DFT results

When a B monovacancy next to a substitutional C impurity at the N site ($\mathrm{V_{B}}$–$\mathrm{C_{N}}$) in BN (F$\bar{4}$3m) (charge -1, spin 1/2, about Cs symmetry, nucleus: B with 4 N at 1.50 to 1.58 Å, 1.5 Å from the atom with the most spin, mean of 2 alike) is calculated with HSE06 (remark: in a test radical the isotropic part was over 25% off the all-electron value), the smallest-magnitude principal value of the ¹¹B hyperfine tensor is -10.2 MHz, the boron-11 HFC principal value (second largest in magnitude) is -15.3 MHz, the largest-magnitude principal value of the ¹¹B hyperfine tensor is -16.4 MHz and the core contribution to A$_{iso}$(¹¹B) is 1.52 MHz.